First-principles data

According to GGA-PBEsol, rock-salt RbCl in Fm-3m has a density of 2.877 g/cm³, a mean distance to the nearest neighbour of 3.268 Å, a lattice constant a of 6.535 Å and a mean distance from the Rb site to its 6 nearest neighbours of 3.268 Å. In experiments on it, the density is 2.76 g/cm³ (cubic, 298 K) and a = 6.54 Å.
At the GGA-PBE level, orthorhombic W2TeO9 in #74 (Imma atomic arrangement with 67% mixed pairs) shows a density of 5.845 g/cm³, a mean distance to the nearest neighbour of 1.905 Å, a lattice constant a of 7.650 Å, a lattice constant b of 12.85 Å and a lattice constant c of 7.394 Å.
At the GGA-PBEsol level, tetragonal La2IrCuSb4 in #115 shows a density of 8.678 g/cm³, a mean distance to the nearest neighbour of 2.924 Å, a lattice constant a of 4.440 Å, a lattice constant c of 9.908 Å and a mean distance from the Ir site to its 4 nearest neighbours of 2.639 Å.
According to GGA-PBE, AlAs (+1.2% [001] uniaxial strain) has a density of 3.578 g/cm³, a mean distance to the nearest neighbour of 2.486 Å, a shortest distance from As to its first shell of neighbours of 2.486 Å, a longest distance from As to its first shell of neighbours of 2.486 Å and a mean transverse strain of -0.377 %. Experimentally, unstrained AlAs (F-43m) has a density of 3.73 g/cm³ (300 K).